Calculated properties

Formula	Space group	Method	Formation energy [eV atom⁻¹]
NaYVO4F	C2/m	r²SCAN	-3.2